DFT results

Q: What does DFT (PBEsol) give for Fe$_{6}$In$_{2}$N (P4/mmm) (remark: doubtful)?
A: The mass density is 8.970 g/cc.

Q: What does DFT (PBEsol) give for CaMn$_{2}$Bi$_{2}$ (P-3m1) (remark: not the ground state)?
A: The mass density is 7.130 g/cc.

Q: What does DFT (r2SCAN) give for Ti$_{2}$Nb$_{2}$NiAl$_{7}$ (Imm2)?
A: The mass density is 4.772 g/cc, the avg. NN distance r$_{NN}$ is 2.716 angstrom, the lattice parameter a is 3.889 angstrom, the lattice constant b is 3.932 angstrom, the lattice parameter c is 24.08 angstrom and the Ni-site bond length averaged over the 12 nearest neighbours is 2.725 angstrom.

Task: estimate the DFT (r2SCAN) result for W$_{2}$Pt$_{4}$CuNi (P4/nmm).
Answer: mass density 18.51 g/cc, avg. NN distance r$_{NN}$ 2.707 angstrom, lattice parameter a 3.829 angstrom, lattice parameter c 15.55 angstrom and Pt-site bond length averaged over the 12 nearest neighbours 2.721 angstrom

Q: What does DFT (r2SCAN) give for NiPdSi$_{2}$ (Pmc2$_{1}$)?
A: The mass density is 6.890 g/cc, the avg. NN distance r$_{NN}$ is 2.328 angstrom, the lattice parameter a is 3.376 angstrom, the lattice constant b is 5.887 angstrom, the lattice parameter c is 5.366 angstrom and the Ni-site bond length averaged over the 10 nearest neighbours is 2.525 angstrom.

Task: estimate the r²SCAN+D3(BJ) result for AlSe2 (P-1).
Answer: mass density 3.955 g/cc, avg. NN distance r$_{NN}$ 2.358 angstrom, lattice parameter a 3.830 angstrom, lattice constant b 5.451 angstrom, lattice parameter c 7.718 angstrom and d$_{avg}$ (Se site to first-shell neighbours) 2.412 angstrom

Q: What does DFT (r2SCAN) give for α-CsPbCl$_{3}$ (ε_[110] = +1%, uniaxial)?
A: The mass density is 4.049 g/cc, the avg. NN distance r$_{NN}$ is 3.067 angstrom, the shortest Cl–neighbor distance in the first coordination shell is 2.836 angstrom, the longest Cl bond length in the first coordination shell is 2.841 angstrom and the mean transverse normal strain is -0.377 %.
Experimentally, unstrained CsPbCl3 (cubic perovskite, Pm-3m) has a density of 4.168 g/cm³ (323 K, X-ray).

Task: estimate the hybrid DFT (HSE06) result for Cs$_{2}$HfClBr$_{5}$ (I4mm).
Answer: mass density 4.316 g/cc, avg. NN distance r$_{NN}$ 2.859 angstrom, lattice parameter a 7.827 angstrom, lattice parameter c 11.04 angstrom and Cs-site bond length averaged over the 12 nearest neighbours 3.916 angstrom

Task: estimate the hybrid DFT (HSE06) result for Ba$_{2}$SrWSe$_{6}$ (C2/m).
Answer: mass density 5.598 g/cc, avg. NN distance r$_{NN}$ 2.705 angstrom, lattice parameter a 12.63 angstrom, lattice constant b 7.362 angstrom, lattice parameter c 7.757 angstrom and conventional-cell β 123.0 °

Task: estimate the DFT (r2SCAN) result for YCuTe$_{2}$ (P-3m1).
Answer: mass density 6.477 g/cc, avg. NN distance r$_{NN}$ 2.921 angstrom, lattice parameter a 4.233 angstrom, lattice parameter c 6.734 angstrom and Cu-site bond length averaged over the 6 nearest neighbours 2.871 angstrom

Task: estimate the r²SCAN+D3(BJ) result for C18H10O2 (P21/c).
Answer: mass density 1.460 g/cc, avg. NN distance r$_{NN}$ 1.182 angstrom, lattice parameter a 9.228 angstrom, lattice constant b 5.794 angstrom, lattice parameter c 13.29 angstrom and conventional-cell β 124.2 °

Task: estimate the r²SCAN+rVV10 result for TiZrSnS$_{6}$ (R3).
Answer: mass density 3.790 g/cc, avg. NN distance r$_{NN}$ 2.476 angstrom, lattice parameter a 6.230 angstrom, lattice parameter c 17.60 angstrom and Zr-site bond length averaged over the 6 nearest neighbours 2.570 angstrom

Task: estimate the DFT (r2SCAN) result for half-Heusler YNiSb (biaxial ε$_{∥}$ = -0.8%, (001) plane).
Answer: mass density 7.136 g/cc, avg. NN distance r$_{NN}$ 2.731 angstrom, shortest Ni–neighbor distance in the first coordination shell 2.731 angstrom, longest Ni bond length in the first coordination shell 2.731 angstrom and ε$_{zz}$ (z normal to the (001) plane) 0.368 %

Task: estimate the DFT (r2SCAN) result for Ru$_{7}$Co (Fm-3m) (biaxial ε$_{∥}$ = -1.6%, (001) plane).
Answer: mass density 12.30 g/cc, avg. NN distance r$_{NN}$ 2.608 angstrom, shortest Ru–neighbor distance in the first coordination shell 2.608 angstrom, longest Ru bond length in the first coordination shell 2.649 angstrom and ε$_{zz}$ (z normal to the (001) plane) 1.451 %

Q: What does DFT (PBEsol) give for Na$_{8}$Ba$_{2}$Bi$_{3}$Sb (Pm)?
A: The mass density is 4.499 g/cc, the avg. NN distance r$_{NN}$ is 3.220 angstrom, the lattice parameter a is 9.385 angstrom, the lattice constant b is 5.287 angstrom, the lattice parameter c is 9.514 angstrom and the conventional-cell β is 109.3 °.

Task: estimate the DFT (r2SCAN) result for Mg4S2SeTe (P4/mmm).
Answer: mass density 3.706 g/cc, avg. NN distance r$_{NN}$ 2.651 angstrom, lattice parameter a 3.889 angstrom, lattice parameter c 10.90 angstrom and Mg-site bond length averaged over the 6 nearest neighbours 2.742 angstrom

Q: What does r²SCAN+rVV10 give for HfMoS$_{2}$Te$_{2}$ (P-6m2)?
A: The mass density is 6.906 g/cc, the avg. NN distance r$_{NN}$ is 2.642 angstrom, the lattice parameter a is 3.528 angstrom, the lattice parameter c is 13.24 angstrom and the Hf-site bond length averaged over the 6 nearest neighbours is 2.560 angstrom.

Q: What does rVV10 give for ZnNb$_{2}$Se$_{6}$ (C2/m)?
A: The mass density is 5.678 g/cc, the avg. NN distance r$_{NN}$ is 2.582 angstrom, the lattice parameter a is 12.84 angstrom, the lattice constant b is 3.437 angstrom, the lattice parameter c is 10.69 angstrom and the conventional-cell β is 115.9 °.

Q: What does DFT (PBEsol) give for L21 MnCo$_{2}$Al (biaxial ε$_{∥}$ = -1.5%, (001) plane)?
A: The mass density is 7.549 g/cc, the avg. NN distance r$_{NN}$ is 2.426 angstrom, the shortest Al–neighbor distance in the first coordination shell is 2.426 angstrom, the longest Al bond length in the first coordination shell is 2.426 angstrom and the ε$_{zz}$ (z normal to the (001) plane) is 1.866 %.

Q: What does DFT (r2SCAN) give for BaCaPBr (R-3m)?
A: The mass density is 3.506 g/cc, the avg. NN distance r$_{NN}$ is 3.052 angstrom, the lattice parameter a is 4.875 angstrom, the lattice parameter c is 39.79 angstrom and the P-site bond length averaged over the 4 nearest neighbours is 2.926 angstrom.

Q: What does DFT (r2SCAN) give for Rb$_{2}$LiCdF$_{6}$ (Fm-3m) (biaxial ε$_{∥}$ = +1%, (001) plane)?
A: The mass density is 4.491 g/cc, the avg. NN distance r$_{NN}$ is 2.244 angstrom, the shortest Rb–neighbor distance in the first coordination shell is 2.969 angstrom, the longest Rb bond length in the first coordination shell is 2.999 angstrom and the ε$_{zz}$ (z normal to the (001) plane) is -0.944 %.

Task: estimate the DFT (r2SCAN) result for PtNi$_{3}$Ge$_{2}$Si$_{2}$ (Pm).
Answer: mass density 8.858 g/cc, avg. NN distance r$_{NN}$ 2.337 angstrom, lattice parameter a 5.328 angstrom, lattice constant b 3.452 angstrom, lattice parameter c 5.836 angstrom and conventional-cell β 90.24 °

Q: What does DFT (r2SCAN) give for Y4HfNi5 (P4/mmm)?
A: The mass density is 7.470 g/cc, the avg. NN distance r$_{NN}$ is 2.830 angstrom, the lattice parameter a is 3.307 angstrom, the lattice parameter c is 16.82 angstrom and the d$_{avg}$ (Ni site to first-shell neighbours) is 3.049 angstrom.

Q: What does DFT (r2SCAN) give for OsAl$_{2}$B$_{2}$ (P4/mbm)?
A: The mass density is 8.495 g/cc, the avg. NN distance r$_{NN}$ is 2.079 angstrom, the lattice parameter a is 5.730 angstrom, the lattice parameter c is 3.165 angstrom and the Os-site bond length averaged over the 4 nearest neighbours is 2.339 angstrom.